First-principles data

| Crystal | Symmetry | Case | Method | Remark | Result |
|---|---|---|---|---|---|
| Ni2GeO4 | I41/amd | In substituting for Ge, 1 in 4 | r2SCAN | - | net magnetic moment of the simulation cell (spin only) 15 Bohr magnetons; maximum local spin moment 1.632 Bohr magnetons |
| hexagonal Gd2O3 | P-3m1 | Hf substituting for Gd, 1 in 12 | PBEsol | - | net magnetic moment of the simulation cell (spin only) 76 Bohr magnetons; maximum local spin moment 6.793 Bohr magnetons |
| Cl6 K1 Na2 Sb1 | R3 | Mg<sub>Na</sub> center (site 1 of 2), on 1 of 8 sublattice sites | PBEsol | - | net magnetic moment of the simulation cell (spin only) 1 Bohr magnetons; maximum local spin moment 0.126 Bohr magnetons |
| Bi2 S3 Sb2 Se3 | - | Si<sub>Sb</sub> center (6-fold site) in a sheet, on 1 of 12 sublattice sites | LDA | doubtful | net magnetic moment of the simulation cell (spin only) 0.000 Bohr magnetons; maximum local spin moment 0.000 Bohr magnetons |
| ordered Ga<sub>0.5</sub>Al<sub>0.5</sub>As | Pm | neutral As<sub>i</sub> center, 48-atom host supercell | r2SCAN | - | net magnetic moment of the simulation cell (spin only) 1 Bohr magnetons; maximum local spin moment 0.181 Bohr magnetons |
| anti-K2NiF4-type K<sub>4</sub>OBr<sub>2</sub> | - | neutral V<sub>K</sub> center (14-fold site), 35-atom host supercell | PBEsol | - | net magnetic moment of the simulation cell (spin only) 1 Bohr magnetons; maximum local spin moment 0.180 Bohr magnetons |
| Fe1 Na1 O2 | Pc | F<sub>O</sub> center (site 2 of 2), on 1 of 16 sublattice sites | PBEsol | - | net magnetic moment of the simulation cell (spin only) 1 Bohr magnetons; maximum local spin moment 3.365 Bohr magnetons |
| SrBi2O4 | C2/m | Na substituting for Bi (site 2 of 2), 1 in 8 | optPBE-vdW | doubtful: the moment doesn't fit the electron count, so bands are partly filled on this k-mesh | net magnetic moment of the simulation cell (spin only) 1.333 Bohr magnetons; maximum local spin moment 0.635 Bohr magnetons |
| F4 Rb2 V1 | I4/mmm | Ba<sub>Rb</sub> center, on 1 of 8 sublattice sites | DSH | doubtful | net magnetic moment of the simulation cell (spin only) 0.000 Bohr magnetons; maximum local spin moment 2.503 Bohr magnetons |
| ordered Rb<sub>0.5</sub>Na<sub>2.5</sub>As | Immm | neutral V<sub>Rb</sub> center, 32-atom host supercell | Hartree-Fock | doubtful: the run may have ended in a false, metastable or unconverged electronic or spin state | net magnetic moment of the simulation cell (spin only) 3 Bohr magnetons; maximum local spin moment 0.285 Bohr magnetons |
| Al5 Ga2 In1 N8 | P3m1 | neutral V<sub>Al</sub> center (site 5 of 5), 64-atom host supercell | r2SCAN | doubtful: the moment doesn't fit the electron count, so bands are partly filled on this k-mesh | net magnetic moment of the simulation cell (spin only) 2.528 Bohr magnetons; maximum local spin moment 0.528 Bohr magnetons |
| A15 Nb<sub>3</sub>Rh | - | Mn<sub>Nb</sub> center, on 1 of 24 sublattice sites | r2SCAN+rVV10 | doubtful | net magnetic moment of the simulation cell (spin only) 2.787 Bohr magnetons |
| tetragonal AgGaS<sub>2</sub> | - | Mo<sub>Ga</sub> center, on 1 of 10 sublattice sites | r2SCAN | - | net magnetic moment of the simulation cell (spin only) 1 Bohr magnetons; maximum local spin moment 0.635 Bohr magnetons |
| H4 Mg1 Na2 O10 Se2 | P-1 | Ca<sub>Na</sub> center, on 1 of 4 sublattice sites | PBEsol | - | net magnetic moment of the simulation cell (spin only) 1 Bohr magnetons; maximum local spin moment 0.332 Bohr magnetons |
| Br2 Li5 N1 | Immm | neutral N<sub>Br</sub> center, 40-atom host supercell | vdW-DF-C09 | - | net magnetic moment of the simulation cell (spin only) 2 Bohr magnetons; maximum local spin moment 0.784 Bohr magnetons |
| Al1 Nb2 O8 Sc1 | Cm | neutral V<sub>O</sub> center (site 3 of 8), 36-atom host supercell | PBEsol | - | net magnetic moment of the simulation cell (spin only) 1.983 Bohr magnetons |